Task: estimate the DFT-r2SCAN result for PbZn3TeSSe2 [Cm] (remark: doubtful).
Answer: orientationally averaged effective hole mass (harmonic average) 0.687 mₑ

Q: What does DFT-PBEsol give for Ca2CuO2I [R-3m]?
A: The orientationally averaged effective hole mass (harmonic average) is 0.583 mₑ, the polycrystalline shear modulus in the Voigt-Reuss-Hill approximation is 25.29 GPa, the Hill-averaged Young's modulus is 66.36 GPa, the c11 is 101.9 GPa and the c12 is 44.76 GPa.

Task: estimate the DFT-r2SCAN result for monoclinic LaIn2BiTeS3 [Pm, #6].
Answer: orientationally averaged effective hole mass (harmonic average) 0.151 mₑ, highest Γ-point phonon frequency of the simulation cell 253.3 1/cm and energy of mixing ΔE_mix (reference states: LaIn2BiTe4 and LaIn2BiS4, both in space group P2/m) -12.13 meV atom⁻¹

Q: What does vdW-DF-C09 give for rhombohedral Sr2LaTaO6 [R-3, #148] (remark: doubtful)?
A: The orientationally averaged effective hole mass (harmonic average) is 2.901 mₑ.

Task: estimate the DFT-r2SCAN result for tetragonal Cs4Li4Te3Se [I4mm, #107].
Answer: orientationally averaged effective hole mass (harmonic average) 0.859 mₑ

Q: What does DFT-PBEsol give for monoclinic In2Ga2SeS3 [Pm, #6]?
A: The orientationally averaged effective hole mass (harmonic average) is 0.550 mₑ, the highest Γ-point phonon frequency of the simulation cell is 393.9 1/cm and the energy of mixing ΔE_mix (reference states: InGaS2 and InGaSe2, both in space group P21/m) is 6.083 meV atom⁻¹.

Task: estimate the DFT-r2SCAN result for rhombohedral Ag2CaPbBr6 [R3, #146] (remark: doubtful).
Answer: orientationally averaged effective hole mass (harmonic average) 1.085 mₑ

Task: estimate the r2SCAN+D4 result for monoclinic BiSb3Te4S2 [Pm, #6].
Answer: orientationally averaged effective hole mass (harmonic average) 0.141 mₑ

Task: estimate the GLLB-SC result for TiSiC2 [R3m] (remark: doubtful).
Answer: orientationally averaged effective hole mass (harmonic average) 1.426 mₑ

Q: What does r2SCAN+rVV10 give for rhombohedral Mg2LaBiO6 [R-3, #148]?
A: The orientationally averaged effective hole mass (harmonic average) is 1.866 mₑ.

Task: estimate the M11-L result for hexagonal NaGeAs [P63mc, #186].
Answer: orientationally averaged effective hole mass (harmonic average) 0.433 mₑ

Task: estimate the DFT (LDA) result for tetragonal Li2InGaTe4 [I-4, #82].
Answer: orientationally averaged effective hole mass (harmonic average) 0.345 mₑ

Task: estimate the MGGAC result for Na4OBrI [I4mm] (remark: doubtful).
Answer: orientationally averaged effective hole mass (harmonic average) 3.046 mₑ

Task: estimate the DFT-PBEsol result for trigonal MgCd4ZnS6 [P3m1, #156].
Answer: orientationally averaged effective hole mass (harmonic average) 0.410 mₑ, polycrystalline shear modulus in the Voigt-Reuss-Hill approximation 18.69 GPa, Hill-averaged Young's modulus 50.96 GPa, c11 86.50 GPa and c12 50.76 GPa

Task: estimate the DFT-PBEsol result for trigonal Ca2MgS3 [P-3m1, #164].
Answer: orientationally averaged effective hole mass (harmonic average) 0.499 mₑ, polycrystalline shear modulus in the Voigt-Reuss-Hill approximation 42.47 GPa, Hill-averaged Young's modulus 105.1 GPa, c11 119.1 GPa and c12 38.65 GPa

Q: What does mBJ give for trigonal KCu3Se2 [P-3m1, #164]?
A: The orientationally averaged effective hole mass (harmonic average) is 0.751 mₑ.

Task: estimate the r2SCAN+D4 result for rhombohedral CaAl2As2 [R-3m, #166].
Answer: orientationally averaged effective hole mass (harmonic average) 0.196 mₑ

Q: What does mBEEF give for cubic Ca6Pb2NF [Fm-3m, #225]?
A: The orientationally averaged effective hole mass (harmonic average) is 0.086 mₑ.

Q: What does DFT-r2SCAN give for tetragonal Mg3ZnSe4 [P4/mmm, #123] (remark: doubtful)?
A: The orientationally averaged effective hole mass (harmonic average) is 0.533 mₑ.

Task: estimate the r2SCAN+D3(BJ) result for rhombohedral CdHg3ZnS5 [R3m, #160].
Answer: orientationally averaged effective hole mass (harmonic average) 0.163 mₑ

Q: What does DFT-HSE06 give for triclinic CuAgCdSnSTe3 [P1, #1]?
A: The orientationally averaged effective hole mass (harmonic average) is 0.228 mₑ and the energy of mixing ΔE_mix (reference states: Ag2CdSnSTe3 and Cu2CdSnSTe3, both in space group Cm) is -0.204 meV atom⁻¹.

Q: What does DFT-r2SCAN give for trigonal BaTiAs2O8 [P-3, #147] (remark: doubtful)?
A: The orientationally averaged effective hole mass (harmonic average) is 1.929 mₑ.

Q: What does r2SCAN+D3(BJ)-ATM give for monoclinic SrSnN2O8 [C2/m, #12] (remark: doubtful)?
A: The orientationally averaged effective hole mass (harmonic average) is 2.131 mₑ.

Task: estimate the DFT-PBEsol result for rhombohedral CdZn3S2Se2 [R3m, #160].
Answer: orientationally averaged effective hole mass (harmonic average) 0.323 mₑ, polycrystalline shear modulus in the Voigt-Reuss-Hill approximation 25.56 GPa, Hill-averaged Young's modulus 67.83 GPa, c11 99.60 GPa and c12 48.33 GPa